First-principles data

formula; space group; method; mean density of states in a window of roughly ±0.2 eV centred on EF [states/eV per atom]
Sn5Bi; R-3m, No. 166; r2SCAN; 0.417